Calculations on MgLa3O (space group Pmmm) with HSE06 yield a theoretical energy gap of 0.00 eV.
With HSE06, we obtain for B7N3P3As (space group Imm2, No. 44) (+0.8% uniaxial strain along [001]) a theoretical energy gap of 1.22 eV.
With evGW0@r2SCAN, we obtain for ZrSeTe (space group I212121, No. 24) (+1% uniaxial strain along [010]) a theoretical energy gap of 2.36 eV.
With r²SCAN, we obtain for YbIn2O4 (space group C2/m) (remark: 4f levels left out) a theoretical energy gap of 0.98 eV.
With rMS-RPBEl, we obtain for HgGe2SnTe4 (space group Cmmm, No. 65) a theoretical energy gap of 0.00 eV.
Calculations on IrCuO4 (space group Cmmm, No. 65) with revTPSS yield a theoretical energy gap of 0.00 eV.
Calculations on UBi2O6 (space group P-3m1, No. 164) (+1.5% biaxial strain in the (0001) plane, other dimensions held) with DSH yield a theoretical energy gap of 3.44 eV.
Calculations on Cl (space group Cmce, No. 64) with DD-PBE0 yield a theoretical energy gap of 6.17 eV.
Calculations on BaCaCdSb2 (space group Cmc21, No. 36) (+3% uniaxial strain along [100], other dimensions held) with M11 yield a theoretical energy gap of 5.08 eV.
With HSE06, we obtain for PdNi2Si2 (space group I4/mmm, No. 139) (at 6 GPa) a theoretical energy gap of 0.00 eV.
Calculations on MnSn2O2Cl2 (space group C2/m, No. 12) (spins parallel) with HSE06 yield a theoretical energy gap of 3.53 eV.
Calculations on W2MoCo2Ni7 (space group C2/m) (-4.5% biaxial strain in the (010) plane) with MS-PBEl yield a theoretical energy gap of 0.00 eV.